CaNiSi in P4/nmm was studied in DFT-HSE06, where its computed E_gap equals 0.00 eV.
BaLaZn2Ge2 in P-3m1 (on the lattice of BaLaZn2Si2) was studied in rMS-RPBEl, where its computed E_gap equals 0.00 eV.
AlGa3S4F4 in P3m1 was studied in DD-RSH-CAM, where its computed E_gap equals 5.80 eV.
In3P2As in Pmm2 was studied in r2SCAN50, where its computed E_gap equals 3.21 eV.